{"formula": "gupeiite (Fe3Si)", "case": "at 300 K", "xc": "r²SCAN", "median MFP of heat-carrying phonons [nm]": 7.1, "κ-weighted median phonon speed [km/s]": 3.3, "thermal-conductivity-weighted median phonon lifetime [ps]": 2.2}
{"formula": "Gd2GeI2", "sg": "#164", "case": "at 600 K", "xc": "r2SCAN+rVV10", "median MFP of heat-carrying phonons [nm]": 19, "κ-weighted median phonon speed [km/s]": 1.7, "thermal-conductivity-weighted median phonon lifetime [ps]": 11}
{"formula": "Tm2CuS2O14Te2", "sg": "#2", "case": "at 300 K", "xc": "r²SCAN", "median MFP of heat-carrying phonons [nm]": 18, "κ-weighted median phonon speed [km/s]": 2.3, "thermal-conductivity-weighted median phonon lifetime [ps]": 6.8}
{"formula": "Lu2S3", "sg": "R-3c", "case": "at 300 K", "xc": "r²SCAN", "median MFP of heat-carrying phonons [nm]": 120, "κ-weighted median phonon speed [km/s]": 2.2, "thermal-conductivity-weighted median phonon lifetime [ps]": 50}